DFT results

Crystal, Symmetry, Theory, Remark, Result
Ag1 Ga24 In7 O48, "P1, No. 1", HSE06, -, volume per atom 11 Å^3/atom
Fe1 Ge2 Mn4 Ra1 Sb1, "P4/mmm, No. 123", r2SCAN, -, ρ_calc 6.90 g/cc; E_hull (compound itself excluded from the hull) 68 meV atom⁻¹; E_coh per atom 3.57 eV per atom; density of states at the Fermi energy 0.20 per eV per atom
O18 Rb5 Ti8, "Pm, No. 6", r2SCAN, the magnetic order is undecided, net magnetization 0.0 μB/atom
V4Zn2C3, P-3m1, r2SCAN, -, theoretical band-gap energy 0.0 eV